Calculated properties

| Crystal | Symmetry | Case | Method | Remark | Result |
|---|---|---|---|---|---|
| gaseous Ti(NMe2)3(SMe) | - | name: tris(dimethylamido)(methanethiolato)titanium | G0W0@ωB97X-D3(BJ)//ωB97X-D3(BJ) | not checked against measurements | binding energy of occupied level 7, counted from the highest, with levels of like energy grouped 11.2 eV; binding energy of occupied level 8, counted from the highest, with levels of like energy grouped 11.8 eV; binding energy of occupied level 9, counted from the highest, with levels of like energy grouped 13.0 eV; binding energy of occupied level 10, counted from the highest, with levels of like energy grouped 13.8 eV; binding energy of occupied level 11, counted from the highest, with levels of like energy grouped 14.3 eV; binding energy of occupied level 12, counted from the highest, with levels of like energy grouped 15.0 eV |
| a-TeO2 | - | reaction Te-O + HF → Te-F + H-O of one molecule with one Te-O bond, IS, molecule beside a single 1.89 Å bond chosen for low ETS, 4 O around the attacked Te and 2 Te around the leaving O, whose other bond lies at 107° to this one | r2SCAN+rVV10 | a learned potential made the glass | Bader charge on the attacked Te atom 2.36 e; Bader effective charge of the departing O atom -1.13 e; partial charge (Bader) on the molecule's F -0.80 e; atoms-in-molecules (AIM) net charge of the transferred hydrogen 0.69 e |
| β-Si3N4(0001) with 6.0 NH2 and 6.0 NH per nm² | - | band of the N-H stretch of weakly hydrogen-bonded NH bonded to Hf and Si (one mode per cell) at the reacting site after the step N-Hf(NH2)(NMe2)2* + NH3 → N-Hf(NH2)2(NMe2)* + HNMe2 (earlier: Hf(NMe2)4 binds at N-H and loses NMe2 as HNMe2, then NH3 replaces the grafted group's NMe2 with NH2, releasing HNMe2), 1.5 nm² cell | DFT (PBEsol) | not checked against measurements; another conformer than in r2SCAN+rVV10; the product may have lower forms | infrared intensity I⊥ (per cell, field perpendicular to the surface plane) 3.2 km/mol |
| amorphous In-Ga-Zn-O (In:Ga:Zn = 3:1:1) | - | O atom (bonded to 2 In, 1 Ga and 1 Zn; 2.73 Å from the defect) at an O vacancy with one H 3.6 Å away (charge -1; as H on metal; the missing O was bonded to 2 In and 1 Zn; the metals nearest to the vacant site are In at 1.6 Å, In at 2.1 Å, In at 2.2 Å, Zn at 2.6 Å and Zn at 3.1 Å) | HSE06 on r2SCAN geometries | such values missed their lab check; a learned potential made the glass; it may ionize in a larger cell; metals trap two of the electrons, and in HSE06 such forms are almost never as stable as charge +1 | electric quadrupole coupling constant C_Q of the O-17 nucleus -2.28 MHz |
| Ga1 In1 O4 Zn1 | - | recoiling O atom, layered Ga/Zn-ordered structure (b < a < c), PKA bonded to 2 Ga and 2 Zn, 182-atom supercell at 0 K, recoil along [0.54 1 0.46], 52° from aiming at a bonded neighbour, passing 1.1 Å from the In atom 4.6 Å ahead, one trajectory after a 14.3 eV recoil | r2SCAN molecular dynamics | may be off, as a trajectory didn't conserve energy well | kinetic energy of the primary knock-on atom at 2.57 fs 13.60 eV; kinetic energy of the primary knock-on atom at 4.29 fs 12.53 eV; kinetic energy of the primary knock-on atom at 6.03 fs 11.37 eV; kinetic energy of the primary knock-on atom at 8.78 fs 10.14 eV; kinetic energy of the primary knock-on atom at 12.74 fs 8.81 eV; kinetic energy of the primary knock-on atom at 19.26 fs 5.72 eV |
| amorphous In-Zn-O with In:Zn = 5:1 | - | O atom (bonded to 4 In; 1.77 Å from the defect) at interstitial H (charge -1; as a hydroxyl; nearest metals Zn at 2.5 Å, In at 2.6 Å, In at 2.6 Å, In at 2.7 Å and In at 3.1 Å) | HSE06 on r2SCAN geometries | such values missed their lab check; a learned potential made the glass; it may ionize in a larger cell; metals trap two of the electrons, and in HSE06 such forms are almost never as stable as charge +1; includes a lasting rearrangement of the glass | electric quadrupole coupling constant C_Q of the O-17 nucleus -2.94 MHz |
| bare Ru(0001) slab | - | C atom (bonded to 2 H, N and C; C-N 1.47 Å, C-C 1.53 Å; one of 3 alike) of intact adsorbed Zr(NEtMe)4, adsorbed at an areal density of 0.63/nm² | r2SCAN ΔSCF on r2SCAN+rVV10 geometries | not checked against measurements | core-level C 1s binding-energy shift (relative to C bonded to 2 H, N and C in gaseous Zr(NEtMe)4, after adding the adsorbate-free surface's work function) -0.32 eV; initial-state part of the C 1s shift (relative to C bonded to 2 H, N and C in gaseous Zr(NEtMe)4, after adding the adsorbate-free surface's work function) 2.21 eV; final-state (screening) part of the C 1s shift (relative to C bonded to 2 H, N and C in gaseous Zr(NEtMe)4, after adding the adsorbate-free surface's work function) -2.53 eV |
| gas-phase dissociative electron attachment e⁻ + Hf(NMe2)3(NSi2H6) → Hf(NMe2)3⁻ + NSi2H6 | - | - | r2SCAN-D4//ωB97X-D3(BJ) | not checked against measurements | thermochemical threshold Eth(0 K) 4.79 eV |
| bare Si(100), with buckled dimers (p(2×2)) | - | N atom (bonded to 2 C and Si, and to Si of the surface; one of 2 alike) of intact adsorbed SiH2(NEt2)2, coverage 0.42 per nm² | r2SCAN+rVV10 | partly dissociated, with a bond stretched by over 18%; at best metastable, as a reacted form is lower | shortest N-C bond distance 1.49 angstrom; longest N–C bond length 1.50 angstrom; r(N-Si) 2.15 angstrom; bond length between adsorbate N and surface Si 1.88 angstrom; height above the topmost non-hydrogen atom of the adsorbate-free surface 1.4 angstrom |
| fluorinated α-Al2O3(0001), θ(F) = 10.2 nm⁻² | - | ligand transfer F* + AlCl(CH3)2 → CH3* + AlFCl(CH3), which hands CH3 to a top Al atom (originally bonded to 2 O and 2 F; already with 2 CH3 in place of as many F), 1.37 nm² surface cell | ωB97M-V//r2SCAN+rVV10 | not checked against measurements; a state may be metastable; the starting surface has a lower form | reaction energy from the separated reactants to the separated products, in the surface's lowest form found 1.31 eV |
| hydroxylated monoclinic ZrO2(-111), with 4.5 bridging OH per nm² | - | C atom (bonded to 3 H and Si; one of 3 alike) of intact adsorbed SiMe3(OEt), coverage 0.75 per nm² | PBEsol ΔSCF on r2SCAN+rVV10 geometries | not checked against measurements; a bond of the surface opens | core-level C 1s binding-energy shift (relative to C bonded to 3 H and Si in gaseous SiMe3(OEt)) -0.30 eV |
| Cl loss from adsorbed SiH2Cl2 to give SiH2Cl* and Cl* on the Ni/Si termination of NiSi(111) after preadsorption of 2.6 PF3/nm² | - | surface cell area 1.16 nm² | harmonic transition-state theory on optB88-vdW//rev-vdW-DF2 | the same calculation in rev-vdW-DF2 missed its lab check on clean surfaces' barriers; the saddle is mainly another motion than the bond's breaking | log10 kf(200 °C) in s⁻¹ 5.5; log10 kf(300 °C) in s⁻¹ 6.6; log10 kf(400 °C) in s⁻¹ 7.4; log10(k_rev/s⁻¹) at 300 °C, per site at unit coverages -4.9; log10 of the reactive sticking coefficient at 300 °C, neglecting site blocking by the layer -5.6 |
| monoclinic HfO2 | P21/c | Mg on Hf's site next to S on O's site, charge -1, spin 1/2, on the O site with 3 Hf at a mean 2.08 Å, about C1 symmetry, nucleus: Hf with 7 O at 2.05 to 2.27 Å and 1 S at 2.88 Å, 2.88 Å from the atom with the most spin | hybrid DFT (HSE06) | this charge is never the stable one; the isotropic part lacks core polarization | ¹⁷⁷Hf Fermi contact hyperfine interaction -12.1 MHz; ¹⁷⁷Hf dipolar HFC A_dip (A∥ = A_iso + 2A_dip) 0.32 MHz |
| Rh on 1L 1T-HfS2 (one adsorbed atom) | - | - | transition-state theory on HSE06//r2SCAN+rVV10 with r2SCAN+rVV10's prefactor | the same calculation in r2SCAN+rVV10 missed its lab check on barriers | jump rate per path along the easiest diffusion direction at 25 °C 0.0093 s⁻¹; jump rate per path along the easiest diffusion direction at 100 °C 7.9 s⁻¹; jump rate per path along the easiest diffusion direction at 250 °C 17000 s⁻¹; jump rate per path along the easiest diffusion direction at 400 °C 1.2e+06 s⁻¹ |
| AlF3 | - | recoiling F atom, α-AlF3 structure, bonded to 2 Al, 176-atom cell at 0 K, kicked along [-0.74 -0.26 1 0.58], 97° from pointing at a bonded neighbour, on a line that passes 0.1 Å from the F atom 2.9 Å ahead, one trajectory after a recoil of 24.8 eV | r2SCAN molecular dynamics | - | kinetic energy of the primary knock-on atom at 2.84 fs 24.19 eV; kinetic energy of the primary knock-on atom at 4.26 fs 23.35 eV; kinetic energy of the primary knock-on atom at 6.41 fs 21.29 eV; kinetic energy of the primary knock-on atom at 9.4 fs 16.07 eV; kinetic energy of the primary knock-on atom at 13.64 fs 4.54 eV; kinetic energy of the primary knock-on atom at 20.66 fs 0.09 eV |
| aqueous conversion of [Cd(C10H12N2O8)(H2O)]²⁻ (distorted pentagonal bipyramidal, singlet, ligand bound by 2 amine N and 4 carboxyl O) to [Cd(C10H12N2O8)]²⁻ (octahedral, singlet, ligand bound by 2 amine N and 4 carboxyl O) | - | balanced by liquid water; ligand, in any protonation state: ethylenediaminetetraacetate | ωB97M-V/SMD//B3LYP-D4 with no outer waters | not checked against measurements | standard-state Gibbs free energy change (25 °C) 2.9 kJ mol⁻¹ |